Crystal & Symmetry & Functional & Remark & ΔH_f [eV per atom] \\
\hline
Ta2Te2Se & C2/m & SevenNet-0 (machine-learned potential) & doubtful: it includes the strain energy of another functional's geometry & -0.52 \\
Mo1 P4 Ta2 W1 & #187 & mBEEF & doubtful: it includes the strain energy of another functional's geometry & -0.63 \\
Ag1 Hf6 Sb2 & #189 & SevenNet-l3i5 (machine-learned potential) & - & -0.29 \\
ScPdP & Pnma & r2SCAN meta-GGA & - & -1.35 \\
Cu2 Ga1 In1 S4 & #121 & HSE06 hybrid DFT & - & -0.67 \\
B4 C2 Ce2 Co1 Ir3 & #21 & DFT (PBEsol) & - & -0.57 \\
SrRuSi3 & I4mm & r²SCAN+SOC & doubtful: it includes the strain energy of another functional's geometry & -0.45 \\
CrCu8 & I4/mmm & PET-OMat-S (machine-learned potential) & - & 0.11 \\
S1 Sn1 Te1 & #14 & PET-OMat-S+D3(BJ) (machine-learned potential) & - & -0.24 \\
C5 Hf1 Ti4 & #139 & r2SCAN meta-GGA & - & -1.02 \\
Cu2 Li1 Se4 Ta1 & #111 & SevenNet-0 (machine-learned potential) & - & -0.70 \\
ZrSn2S2Se4 & C2/m & DFT-LDA & doubtful: it includes the strain energy of another functional's geometry & -0.67 \\
Al3 Ga1 Se6 & #8 & PET-MAD-S 1.6 (machine-learned potential) & - & -0.92 \\
Pd2Au2AgCu2 & C2/m & r²SCAN+SOC & - & -0.10 \\
Ir1 Ni5 & #8 & PET-OMat-S (machine-learned potential) & - & 0.04 \\
Cr6 Ge1 Nb1 Sn5 & #187 & TM & doubtful: it includes the strain energy of another functional's geometry & 0.06 \\
PtSSe & R-3m & optB88-vdW & - & -0.45 \\
C1 Ge1 Si9 Sn3 & #8 & DFT (PBEsol) & - & 0.20 \\
Nb4GeSe8 & C2/m & vdW-DF2 & doubtful: it includes the strain energy of another functional's geometry & -0.61 \\
Mg1 Pb4 S5 & #79 & PET-MAD-S 1.6 (machine-learned potential) & - & -0.87 \\
Cd2 Co2 La4 Zn1 & #6 & DFT (PBEsol) & - & -0.23 \\
Ga8 S4 Se3 Te1 & #8 & MACE-MPA-0+D3(BJ) (machine-learned potential) & - & -0.62 \\
In2GaTeSe2 & P3m1 & r²SCAN+D3(BJ) & - & -0.56 \\
As1 Na2 Rb1 & #59 & PET-MAD-S 1.6 (machine-learned potential) & doubtful: it relaxed to a cell whose proportions differ from the given one's by over 8% & -0.50 \\